Simulation summary

[r²SCAN on HSE06 geometries] gallium nitride (GaN), lithium–manganese complex (LiGa–MnGa), charge 0, spin 1, about Cs symmetry, nucleus: N with 1 Mn at 1.71 Å, 2 Ga at 2.00 Å and 1 Li at 2.27 Å, 1.71 Å from the atom with the most spin: e²Qq/h (¹⁴N) = 0.98 MHz, net spin within the atom's Voronoi cell = -0.009 electrons